Calculated properties

formula & system & method & remark & result \\
\hline
non-crystalline In–Ga–Zn oxide with [In]:[Ga]:[Zn] = 2:1:3 & O atom (bonded to 1 In and 3 Zn at 1.92 to 2.37 Å), defect-free, quenched sample 7 & HSE06 on r²SCAN geometries & such values missed their lab check; a learned potential made the glass & ¹⁷O quadrupole coupling constant (C_Q) 3.88 MHz \\
amorphous In-Ga oxide (In:Ga = 1:5) & O atom (bonded to 2 In and 1 Ga; to 2 In and 2 Ga without the defect; 2.63 Å from the defect) at an O vacancy (charge +2; the missing O was bonded to 3 Ga; nearest metals Ga at 1.6 Å, Ga at 2.0 Å, Ga at 2.1 Å, In at 2.9 Å and Ga at 3.6 Å) & DFT-r2SCAN & such values missed their lab check; a learned potential made the glass & ¹⁷O quadrupole coupling constant (C_Q) 3.40 MHz; η (EFG) 0.39 \\
non-crystalline In–Ga–Zn oxide with [In]:[Ga]:[Zn] = 3:2:1 & O atom (bonded to 3 Ga at 1.84 to 2.00 Å), defect-free, quenched sample 3 & HSE06 on r²SCAN geometries & such values missed their lab check; a learned potential made the glass & ¹⁷O quadrupole coupling constant (C_Q) 5.67 MHz \\
amorphous indium-zinc oxide (1:2 In:Zn) & O atom (bonded to 2 In and 2 Zn; 2.90 Å from the defect) at an O vacancy with two H 4.1 and 4.2 Å away (charge 0; as two H on metals; the missing O was bonded to 4 In; the metals nearest to the vacant site are In at 2.3 Å, In at 2.6 Å, In at 2.6 Å, In at 2.8 Å and Zn at 3.0 Å) & LAK on r²SCAN geometries & such values missed their lab check; a learned potential made the glass & ¹⁷O quadrupole coupling constant (C_Q) -1.87 MHz \\